Calculated properties

We ran PBEsol on NaTaN2 (#166) and found that its ΔEf is -1.03 eV/atom.

When Y2NiAg (Amm2) is calculated with PBEsol, the computed bandgap is 0.00 eV.